When 2H-CrS2 is calculated with r2SCAN+rVV10 shifted to the HSE06 gap, the real part of the refractive index at 589 nm with the electric field perpendicular to c is 4.35 and the refractive index along the c axis at 589 nm is 3.44. When Cu4HfS4 (I-42m) is calculated with r2SCAN shifted to the HSE06 gap, the real part of the refractive index at 589 nm with the electric field perpendicular to c is 2.86 and the refractive index along the c axis at 589 nm is 2.83. When YBi2InO6 (No. 14) is calculated with r2SCAN shifted to the HSE06 gap, the refractive index at 589 nm for light polarized along b is 2.33, the RI at 589 nm (48° from the c axis) is 2.35 and the index of refraction at 14° to the a-axis for a wavelength of 589 nm is 2.38. When TbDyAg2S4 (No. 35) is calculated with r2SCAN shifted to the HSE06 gap, the refractive index n along [100] at λ = 589 nm is 2.81, the refractive index at 589 nm for light polarized along b is 2.81 and the refractive index along the c axis at 589 nm is 2.73. We ran r2SCAN+U+rVV10 shifted to the HSE06 gap on CsAgFe2Br8 (No. 147) and found that its real part of the refractive index at 589 nm with the electric field perpendicular to c is 2.28 and its refractive index along the c axis at 589 nm is 2.20. We ran r2SCAN+rVV10 shifted to the HSE06 gap on K2HoBiS4 (No. 10) and found that its n(589 nm) nearly ⊥ ab is 2.44, its refractive index at 589 nm for light polarized along b is 2.69 and its index of refraction at 4° to the a-axis for a wavelength of 589 nm is 2.70. When K2TaCl4F2 (No. 12) is calculated with r2SCAN+rVV10 shifted to the HSE06 gap, the index of refraction at 6° to the a-axis for a wavelength of 589 nm is 1.64, the refractive index at 589 nm for light polarized along b is 1.79 and the n(589 nm) nearly ⊥ ab is 1.79. When NpSb2O6 (No. 12) is calculated with r2SCAN+rVV10 shifted to the HSE06 gap, the n(589 nm) nearly ⊥ ab is 2.31, the index of refraction at 3° to the a-axis for a wavelength of 589 nm is 2.39 and the refractive index at 589 nm for light polarized along b is 2.53. When Ni2GeF8 (C2/m) is calculated with r2SCAN+U shifted to the HSE06 gap, the refractive index at 589 nm for light polarized along b is 1.53, the RI at 589 nm (41° from the c axis) is 1.54 and the index of refraction at 41° to the a-axis for a wavelength of 589 nm is 1.54. We ran r2SCAN+rVV10 shifted to the HSE06 gap on NaPb2PuCl8 (No. 10) and found that its RI at 589 nm (24° from the c axis) is 1.79, its index of refraction at 24° to the a-axis for a wavelength of 589 nm is 1.80 and its refractive index at 589 nm for light polarized along b is 1.83. When SiTeCl (No. 12) is calculated with r2SCAN+rVV10 shifted to the HSE06 gap, the refractive index n along [100] at λ = 589 nm is 2.10, the index of refraction at 589 nm for light polarized perpendicular to the ab-plane is 2.44 and the refractive index at 589 nm for light polarized along b is 2.78. We ran r2SCAN shifted to the HSE06 gap on Na4Np3PuS8 (No. 166) and found that its real part of the refractive index at 589 nm with the electric field perpendicular to c is 2.77 and its refractive index along the c axis at 589 nm is 2.29. We ran r2SCAN shifted to the HSE06 gap on Ba3Hf2O5S2 (No. 139) and found that its real part of the refractive index at 589 nm with the electric field perpendicular to c is 2.19 and its refractive index along the c axis at 589 nm is 2.23. We ran r2SCAN+rVV10 shifted to the HSE06 gap on K3Se2S (No. 189) and found that its real part of the refractive index at 589 nm with the electric field perpendicular to c is 1.80 and its refractive index along the c axis at 589 nm is 2.24. We ran r2SCAN+U shifted to the HSE06 gap on Fe8SiO12 (No. 11) and found that its refractive index at 589 nm for light polarized along b is 1.38, its index of refraction at 43° to the a-axis for a wavelength of 589 nm is 2.36 and its RI at 589 nm (43° from the c axis) is 2.78. When Na4Mn2O5 (Fddd) is calculated with r2SCAN+U shifted to the HSE06 gap, the refractive index n along [100] at λ = 589 nm is 2.05, the refractive index at 589 nm for light polarized along b is 1.87 and the refractive index along the c axis at 589 nm is 1.85.